{"compound": "indium gallium zinc oxide (InGaZnO4)", "space_group": "P2/m, no. 10", "system": "O self-interstitial paired with Sn on the Ga site, Ga and Zn ordered in rows, charge -1, atom: O with 2 Zn at 1.87 to 1.88 Å, 1 Sn at 1.93 Å and 1 O at 2.44 Å, part of the defect", "method": "HSE06 ΔSCF on r2SCAN geometries", "remark": "such values missed their lab check", "ΔE_B(O 1s) relative to the perfect-crystal O site average [eV]": -2.21}